formula, symmetry, functional, ΔEf [eV per atom], measured
KSeH, R3m, HSE06+D3, -0.81, KSeH (R-3m): formation enthalpy -0.519 eV/atom (298 K)
Pt3Ge, I4/mcm, r2SCAN, -0.31, -
Ag3Ge5P6, I-43m, r2SCAN, -0.05, -
GeSiO4, P3121, r2SCAN, -2.38, -
BaPd5Ge3, Cmcm, r2SCAN, -0.65, -